Computed values

At the rev-vdW-DF2//r2SCAN+rVV10 level, an inhibitor layer of diethyl disulfide (bound by Et2S2 → 2 C2H5S*) on bare W(110) (1.48 nm² cell) (remark: r2SCAN+rVV10 missed its lab check on layers' densities and losses) shows a reaction energy per added molecule from 0 to 0.7 per nm² of -5.04 eV, a reaction energy per added molecule from 0.7 to 1.3 per nm² of -4.96 eV, a reaction energy per added molecule from 1.3 to 2 per nm² of -4.84 eV, a reaction energy per added molecule from 2 to 2.7 per nm² of -3.79 eV and a reaction energy per added molecule from 2.7 to 3.4 per nm² of -2.49 eV.